DFT results

r2SCAN gives an N vacancy near the interface of SiO2 on Si3N4 (at a depth of 4.6 Å in amorphous Si3N4 from interface 1, 3-fold coordinated by Si) (remark: one site in one model; the glass itself may hold the carrier; the same calculation in HSE06 missed its lab check) a transition level above valence band of amorphous Si3N4 (0/-1) of 2.56 eV and a transition level above valence band of amorphous Si3N4 (-1/-2) of 3.01 eV.